{"compound": "YMgFe4", "space_group": "F-43m, no. 216", "method": "DFT (r2SCAN)", "plasma frequency [eV]": 3.52, "rms Fermi velocity [×10⁵ m/s]": 3.89, "resistivity times mean free path [×10⁻¹⁶ Ω m²]": 19.8, "spin polarisation of current [%]": 69}
{"compound": "Mg3Pd2Sn", "space_group": "Cmmm", "method": "DFT (r2SCAN)", "states at Fermi level with spin-orbit coupling [per eV per atom]": 0.24}
{"compound": "CaAu10Bi", "space_group": "Pmmm, no. 47", "method": "DFT (r2SCAN)", "interband ε2 (0.5 eV)": 58, "interband ε2 (0.75 eV)": 64, "interband ε2 (1 eV)": 47, "interband ε2 (1.25 eV)": 31, "interband ε2 (1.5 eV)": 24, "interband ε2 (2 eV)": 13}
{"compound": "NaCd2AlS4", "space_group": "I-42m", "method": "hybrid DFT (HSE06)", "calculated band gap [eV]": 3.06}
{"compound": "CaIn2SnCl6", "space_group": "R3, no. 146", "method": "r2SCAN+rVV10", "mean electron mass [m_e]": 1.60}
{"compound": "Y3AuSn3", "space_group": "C2/m, no. 12", "method": "DFT (r2SCAN)", "states at the Fermi level per eV per atom of its element (Y 4d)": 0.67, "states at the Fermi level per eV per atom of its element (Au 5d)": 0.083, "states at the Fermi level per eV per atom of its element (Sn 5s)": 0.015, "states at the Fermi level per eV per atom of its element (Sn 5p)": 0.23}
{"compound": "Tl2GeOS2", "space_group": "P-1, no. 2", "method": "r2SCAN+rVV10 shifted to the HSE06 gap", "refractive index at long wavelengths": 2.49, "electronic permittivity": 6.20, "refractive index at 589 nm": 2.68, "birefringence at long wavelengths": 0.136, "birefringence at 589 nm": 0.152, "Abbe number": 9.4}
{"compound": "Sc2RuInC", "space_group": "P4/mmm, no. 123", "method": "DFT (r2SCAN)", "width of hyperbolic range [eV]": 0.00, "mean interband ε2 from 800 to 2500 nm": 17}